Calculations on RbLi2SbI6 in R-3 with r2SCAN+rVV10 yield a Li–I nearest-neighbor distance of 2.96 Å, a Sb–I nearest-neighbor distance of 3.02 Å and a Rb–I nearest-neighbor distance of 3.62 Å.
Calculations on Zr2TiAl3 intermetallic in P63/mmc with r2SCAN meta-GGA yield an average volume of zirconium atoms by Bader partitioning of 18.0 Å^3, an average volume of titanium atoms by Bader partitioning of 14.0 Å^3 and an average volume of aluminum atoms by Bader partitioning of 20.2 Å^3.
Calculations on CaLaMg4Ir2 intermetallic in Amm2 with r2SCAN meta-GGA yield a real part of the dielectric constant at a wavelength of 633 nm of -2.1 and an ε_2 at 633 nm of 15.
Calculations on TaOBrCl2 in C2/m with r2SCAN+rVV10 yield a m_e* of 1.90 mₑ.
With HSE06 hybrid DFT, we obtain for CuAgP2S6 in C2/c a calculated bandgap energy of 2.7 eV.
With r2SCAN+U, we obtain for CuNi2Mn3P6O24 in P1 a mass density of 3.68 g cm⁻³.
With r2SCAN meta-GGA, we obtain for the scandium titanium arsenide Sc3TiAs4 in Cmmm a density of states at the Fermi level of 0.32 per eV per atom.
Calculations on IrCuAl2 intermetallic in Cmme with r2SCAN meta-GGA yield an electric field gradient V_zz at Cu of -1.65 ×10²¹ V/m², a η_Q(Cu) of 0.96, an absolute value of eQV_zz/h at the copper nucleus of 8.79 MHz and a highest zero-field quadrupole resonance frequency of the Cu nuclei of 5.02 MHz.
Calculations on Ti4CoPd3 intermetallic in P4/mmm with r2SCAN meta-GGA yield a 3d orbital population per Ti atom (occupied states) of 2.9, a DOS-weighted average of E − E_F over occupied Ti 3d states of -1.99 eV, a 3d orbital population per Co atom (occupied states) of 7.8, a DOS-weighted average of E − E_F over occupied Co 3d states of -2.69 eV, a 4d orbital population per Pd atom (occupied states) of 9.2 and a DOS-weighted average of E − E_F over occupied Pd 4d states of -3.88 eV.
With r2SCAN meta-GGA, we obtain for Ba6Ru3O14 in P3 a mean net atomic charge of Ba from Bader analysis of 1.59 e, a mean net atomic charge of Ru from Bader analysis of 1.95 e and a mean net atomic charge of O from Bader analysis of -1.10 e.
With r2SCAN+rVV10, we obtain for the rubidium cadmium tin selenide Rb2CdSnSe4 in I-42m an energy above the convex hull of 0.0 meV per atom, a cohesive energy per atom of 3.17 eV atom⁻¹, a mass density of 4.99 g cm⁻³ and a formation energy with SOC of -1.008 eV atom⁻¹.
With HSE06 hybrid DFT, we obtain for the calcium platinum arsenide CaPt2As2 in P4/nmm a calculated bandgap energy of 0.0 eV.
Calculations on Er2FeC4 in Ibam with r2SCAN meta-GGA yield a density of states at the Fermi level of 0.025 per eV per atom.
With r2SCAN meta-GGA, we obtain for Ca2IrSn2 intermetallic in C2/m an average volume of calcium atoms by Bader partitioning of 14.9 Å^3, an average volume of iridium atoms by Bader partitioning of 31.1 Å^3 and an average volume of tin atoms by Bader partitioning of 33.1 Å^3.
Calculations on the yttrium zirconium fluoride YZr2F11 in Ibam with r2SCAN meta-GGA yield an energy above the convex hull of 9 meV per atom, a cohesive energy per atom of 5.96 eV atom⁻¹ and a mass density of 3.92 g cm⁻³.
With r2SCAN meta-GGA, we obtain for Ga2Cu2Pd2ZrHf in P-4m2 an electric field gradient V_zz at Hf of 2.40 ×10²¹ V/m², a η_Q(Hf) of 0.00, an absolute value of eQV_zz/h at the hafnium nucleus of 195 MHz, a highest zero-field quadrupole resonance frequency of the Hf nuclei of 41.9 MHz, an electric field gradient V_zz at Zr of 0.04 ×10²¹ V/m² and an electric field gradient V_zz at Pd of -0.53 ×10²¹ V/m².
With r2SCAN meta-GGA, we obtain for the copper iron sulfide Cu4FeS4 in I-42m a Fe–S nearest-neighbor distance of 2.28 Å and a Cu–S nearest-neighbor distance of 2.29 Å.
With r2SCAN meta-GGA, we obtain for ZrMnGa intermetallic in Imma an average volume of zirconium atoms by Bader partitioning of 16.7 Å^3, an average volume of manganese atoms by Bader partitioning of 15.8 Å^3 and an average volume of gallium atoms by Bader partitioning of 18.6 Å^3.
Calculations on Ti6MnRh5 in Cmmm with r2SCAN meta-GGA yield a resistivity–mean free path product along the worst axis of 13.7 ×10⁻¹⁶ Ω m² and a charge-current spin polarization P_j of 13 %.
Calculations on U2Cs5S4ICl8 in Immm with HSE06 hybrid DFT yield a calculated smallest valence-to-conduction band separation at the same k-point of 2.89 eV.
Calculations on Pb2SrGeTe4 in P2/m with r2SCAN+rVV10 shifted to the HSE06 gap yield a calculated optical absorption onset relative to E_g of 0.36 eV, a direct optical absorption onset E_onset at 10 μm⁻¹ of 1.66 eV, an α_direct at λ = 589 nm of 68 per μm and an ideal solar cell efficiency for a 0.5 μm thick absorber with direct absorption only of 22.7 %.
With r2SCAN meta-GGA, we obtain for CrRhAs in P-62m a 4p orbital population per As atom (occupied states) of 3.7 and a DOS-weighted average of E − E_F over occupied As 4p states of -4.87 eV.
Calculations on the plutonium ruthenium boride PuRuB4 in Cmmm with r2SCAN meta-GGA yield a net magnetic moment μ of 0.0 μB per atom.
With r2SCAN shifted to the HSE06 gap, we obtain for Rb4B9Se9 in P-1 a direct optical absorption onset E_onset at 1 μm⁻¹ of 3.52 eV, a calculated optical absorption onset relative to E_g of 0.34 eV, a direct optical absorption onset E_onset at 10 μm⁻¹ of 3.94 eV, an α_direct at λ = 589 nm of 0.00 per μm and an ideal solar cell efficiency for a 0.5 μm thick absorber with direct absorption only of 1.3 %.